First-principles data

Crystal, Space group, Case, Method, Remark, Highest phonon wavenumber at q = 0 (without LO–TO splitting) [cm⁻¹]
MgPbN2, No. 156, under 12 GPa pressure, DFT (PBEsol), without LO-TO splitting, 621
Ta2O5, Cmmm, at 2.5 GPa, PET-MAD-S 1.6 (machine-learned potential), without LO-TO splitting, 840